## ordered Mg<sub>0.4</sub>Hg<sub>0.2</sub>Zn<sub>0.4</sub>Se (space group I-4m2, tetragonal)
HSE06 hybrid DFT results
computed smallest direct gap: 1.92 eV
bandgap calculated with spin–orbit coupling (SOC): 1.81 eV

## Sc<sub>4</sub>TiN<sub>5</sub> (space group I4/mmm, tetragonal)
r2SCAN+DMFT at 600 K with no U on the anions results
optical spectral weight ratio SW_DMFT/SW_band (0.5 eV cutoff): 107 %
light transmittance τ<sub>v</sub> (10 nm film, DMFT): 67.4 %
solar absorptance α<sub>s</sub> of the smooth metallic surface (DMFT): 64 %
α(633 nm) from DMFT: 7.5 per μm
R(633 nm) from DMFT: 18 %
PM-phase bandgap E<sub>g</sub> in the DMFT calculation of optical spectra: 0.0 eV

## Fe<sub>6</sub>IrSi (space group P4/mmm, tetragonal), (112) face
r2SCAN meta-GGA results
surface formation energy: 2.23 J m⁻²

## Zr<sub>3</sub>FeCo<sub>8</sub> (space group R3m, rhombohedral)
r2SCAN meta-GGA results
total magnetic moment per atom: 1.06 μB/atom

## LiHgI<sub>3</sub> (space group Cmc2<sub>1</sub>, orthorhombic)
HSE06, on the structure from r2SCAN+rVV10, of the electrons alone, at long wavelengths results
HSE06 refractive index: 2.136
optical birefringence from the HSE06 hybrid functional: 0.205

## β-NaFeO2-type magnesium silicon nitride
MPB, on r2SCAN with the gap of HSE06 results
minimum pitch between two waveguides at 633 nm: 1156 nm

## MgBe2N2 (space group I4/mcm)
r2SCAN+rVV10 results
ρ: 2.64 g cm⁻³
signed distance to the hull of all other phases (positive above): 282 meV/atom
crystal binding energy relative to isolated atoms: 4.81 eV per atom

## Rb<sub>2</sub>SiAs<sub>2</sub> (space group Ibam, orthorhombic)
Boltzmann equation in r2SCAN results
fraction of the phonon thermal conductivity carried by interband tunneling at 300 K (r2SCAN BTE): 8.01 %
κ<sub>L</sub>,max/κ<sub>L</sub>,min at 300 K (r2SCAN, BTE): 3.70
lowest principal lattice thermal conductivity at 300 K from the phonon Boltzmann equation with r2SCAN force constants: 0.67 W/mK
⟨Γ/ω⟩ (phonon BTE, r2SCAN, 300 K): 2.75 %
average κ<sub>L</sub> (r2SCAN, 300 K): 1.3 W/mK

## ordered BeSe<sub>0.5</sub>S<sub>0.5</sub> (space group P-4m2, tetragonal)
a model fitted to full electron-phonon transport (PBEsol, on bands fitted to HSE06's, with spin-orbit coupling) results
maximum p-type power factor (direction-averaged, from a model fitted to full matrix elements): 16 μW/(cm K²)

## Cu<sub>3</sub>Ta<sub>2</sub>O<sub>8</sub> (space group P-1, triclinic)
r2SCAN+U results
bulk modulus B: 129 GPa

## Ta<sub>4</sub>CoAs (space group P4/nbm, tetragonal)
r2SCAN+rVV10 results
remark: the magnetic order is undecided
largest local moment: 0.54 Bohr magnetons
magnetization: 0.00 T
modulus of the electron spin polarization P(E<sub>F</sub>): 0.00 %
min(E<sub>non</sub>-FM) − E<sub>FM</sub>: -3 meV per magnetic atom

## ZnSnSbP (space group Cc, monoclinic)
r2SCAN+rVV10 results
mean atomic volume: 26.3 Å³ per atom

## Ge2Se3 (space group R-3m)
r2SCAN meta-GGA results
current spin polarization (I<sub>maj</sub> − I<sub>min</sub>)/(I<sub>maj</sub> + I<sub>min</sub>): 0.00 %
lowest intraband plasma frequency over all polarization directions: 3.37 eV
largest plasma energy ħω_p along any direction: 4.22 eV
ρ<sub>0λ</sub>: 18.9 10⁻¹⁶ Ω m²
best-axis ρλ product: 17.7 10⁻¹⁶ Ω m²
resistivity × electron MFP, worst axis: 21.9 10⁻¹⁶ Ω m²

## CoGa2S4 (space group I-4), temperature: 300
Boltzmann equation in the hybrid HSE06 results
average phonon linewidth as a percentage of frequency at 300 K from a BTE calculation at the HSE06 level: 0.65 %
relative weight of the Wigner coherence term in κ<sub>lat</sub> at 300 K (BTE with the HSE06 hybrid functional): 0.34 %

## trigonal thulium silver telluride TmAgTe2 (space group P-3m1), (10-11) surface
r2SCAN+rVV10 results
surface formation energy: 0.48 J m⁻²

## skutterudite Sn<sub>3</sub>Ir<sub>2</sub>Te<sub>3</sub> (space group R-3, rhombohedral)
r2SCAN, intrinsic part, bands filled at 300 K results
r2SCAN spin Hall conductivity with spin polarization parallel to the spin current: 1 ħ/e S/cm
r2SCAN SHC: -6 ħ/e S/cm

## Ag<sub>2</sub>BeGeO<sub>4</sub> (space group Pc, monoclinic), bands: hse06, direction: fastest, kelvin: 600, field: 100, length: 50, screening: 0.022
ensemble Monte Carlo (on r2SCAN's valleys corrected by HSE06, with an input set by hand) results
remark: with an input chosen by hand
average electron velocity over the first 50 nm at 100 kV/cm and 600 K: 1.60 10⁷ cm/s
electron drift mobility in the field direction from Monte Carlo simulation at 600 K: 280 cm² V⁻¹ s⁻¹

## Pb<sub>3</sub>TiO<sub>5</sub> (space group Pmmn, orthorhombic)
r2SCAN meta-GGA results
total magnetic moment per atom: 0.00 μB/atom

## Ca<sub>4</sub>SiN<sub>4</sub> (space group P2<sub>1</sub>/c, monoclinic), (100) face
r2SCAN meta-GGA results
surface formation energy: 1.24 J m⁻²

## InTi<sub>3</sub>N<sub>2</sub> (space group P6<sub>3</sub>/mmc, hexagonal)
r2SCAN, Reuss's bound at 300 K results
r2SCAN Reuss-averaged bulk modulus at 300 K: 169.4 GPa

## MgZn<sub>2</sub>Se<sub>3</sub> (space group Cc, monoclinic)
DD-RSH-CAM with spin-orbit coupling results
computed DD-RSH-CAM direct–fundamental gap difference E<sub>g</sub>,dir − E<sub>g</sub>: 0.00 eV

## AlV<sub>3</sub>O<sub>9</sub> (space group C2/c, monoclinic)
Meep, on r2SCAN+U with the gap of HSE06 results
wire-grid polarizer extinction ratio at 365 nm: 0.1 dB
wire-grid polarizer transmittance at 365 nm: 96 %

## Cr<sub>4</sub>SnSe<sub>8</sub> (space group F-43m, cubic)
r2SCAN meta-GGA results
remark: the magnetic order is undecided
total magnetic moment per atom: 0.92 μB/atom

## MgTi<sub>4</sub>O<sub>8</sub> (space group F-43m, cubic)
r2SCAN meta-GGA results
ΔE<sub>f</sub>: -3.18 eV per atom